DFT results

HISS predicts that N substituting for the Si atom at a dangling-bond site (three Si back bonds) near the HfO2/Si(001) interface (0.6 Å deep in Si, interface 1, top HfO2/Si(001) interface) (remark: one site in one model; not checked against measurements) has a passivation reaction energy (negative if exothermic) exchanging atoms with N2 molecules and Si (Fermi level at mid-gap of Si) of -0.60 eV.